Compound  Space group  System  Theory  Remark  Result
body-centered cubic Mo  -  Sb at a substitutional site (Sb$_{Mo}$)  RPBE  the same calculation in PBEsol missed its lab check  diagonal component of the isotropic elastic dipole tensor, P$_{11}$ = P$_{22}$ = P$_{33}$ (positive for lattice expansion) 6.3 eV
Mo(NMe2)4 adsorbed on dried amorphous SiO2, with strained, exposed Si and 1.4 free OH per nm²  -  coverage 0.69 per nm², reacted: split into MoC6H18N3 (on O) and C2H6N (on Si), 1 Mo-N bond opened  rev-vdW-DF2//r2SCAN+rVV10  the same calculation in r2SCAN+rVV10 missed its lab check; one small patch, and a learned potential made the glass; the surface is metastable, as it has a lower form; other products may be lower  reactive adsorption energy E$_{ads}$ vs. gas-phase adsorbate (more negative = stronger binding) -2.29 eV
complexation equilibrium [Cu(H$_2$O)$_6$]²⁺ + C$_6$H$_4$NO$_2$⁻ ⇌ [Cu(C$_6$H$_4$NO$_2$)(H$_2$O)$_4$]⁺ + 2 H$_2$O in water  -  ligand, in any protonation state: picolinate  PBE0-D3(BJ)/SMD//B3LYP-D4 with no outer waters  the same calculation in ωB97M-V/SMD missed its lab check; the method's mean absolute error on like measurements is 8.8 log units  log stability constant (log₁₀ K) at 25 °C 18.0
wurtzite ZnO containing 8.33 at.% calcium relative to total cations  -  (0001)-oriented film at -1% biaxial strain, single Zn$_{44}$Ca$_4$O$_{48}$ special quasirandom structure  PBEsol  not checked against measurements  longitudinal acoustic velocity along c (open circuit) 6.34 km/s
cubic RuAl  No. 221  C atoms randomly occupying interstitial sites, concentration of 2.8 per 100 host sites  PBEsol  -  d$_{min}$(C–C) 3.03 Å; d$_{min}$(C–Al) 1.88 Å; d$_{min}$(C–Ru) 1.97 Å; d$_{min}$(Al–Al) 2.38 Å; d$_{min}$(Al–Ru) 2.39 Å; d$_{min}$(Ru–Ru) 2.81 Å
N on O's site in amorphous InGaZnO4  -  at an O site originally bonded to Ga at 1.89 Å, Zn at 1.95 Å, In at 2.12 Å, Fermi level at the conduction band minimum, against ½N2 and ½O2  HSE06 (relaxed in HSE06)  a learned potential made the glass; not checked against measurements, and a related check on crystals missed; one site in one model; includes a lasting rearrangement of the glass  energy required to form the defect in charge state +1 5.70 eV
ion-pair production in the gas phase (e + CrO$_2$Cl → CrO$_2$⁺ + Cl⁻ + e)  -  -  r2SCAN-D4//ωB97X-D3(BJ)  not checked against measurements; the double hybrid and the other functionals disagree  thermodynamic energy threshold E$_{thr}$ at 0 K 10.01 eV
4H-SiC  -  substitutional Li impurity at the C site (Li$_{C}$), 4H, C(k) site, q = -1, off-center Li (vacancy-interstitial-like), no phonon-carrier scattering, n$_{def}$ = 1×10²⁰ cm⁻³, orientational average  r2SCAN + T-matrix and Boltzmann transport  this method missed its lab check on dopants that give free carriers  LTC at 300 K with the defect modelled solely by its mass difference ΔM 424 W/(m K)
unsupported 8-cation-layer ZrO$_2$ (011) slab cleaved from the monoclinic P21/c phase  -  1 HF(ads) per side per cell, cell area 38 Å²  r2SCAN+rVV10  not checked against measurements  surface stress σ$_s$ parallel to the 5.13 Å side of the cell (+ tensile, − compressive) -1.78 N/m; in-plane surface stress normal to the 5.13 Å lattice vector (positive = tensile) 1.58 N/m; shear surface stress along the 5.13 Å cell edge (absolute value) 0.11 N/m
ion-pair production in the gas phase (e + FeOBr → FeO⁺ + Br⁻ + e)  -  -  B2GP-PLYP-D3(BJ)//ωB97X-D3(BJ)  not checked against measurements  thermodynamic energy threshold E$_{thr}$ at 0 K 8.77 eV
the gas-phase dissociative ionization e⁻ + SiH2(PMe3) → SiH(PMe3)⁺ + H + 2 e⁻  -  -  PBE0-D3(BJ)//ωB97X-D3(BJ)  not checked against measurements  thermodynamic energy threshold E$_{thr}$ at 0 K 9.42 eV
bare tungsten(110)  -  reaction MoOCl4 → MoOCl3* + Cl* at a full inhibitor layer of 3-hexyne (bound by hexyne → C6H9* + ½ H2; 3.4 per nm²), less one molecule per cell,, in-plane cell area 1.48 nm², pressure of the gas 10 Pa  transition-state theory on rev-vdW-DF2//r2SCAN+rVV10  not checked against measurements; from a constrained structure, not a true saddle; with estimated vibrations  log10 of the reaction probability per surface collision at 400 °C 0.0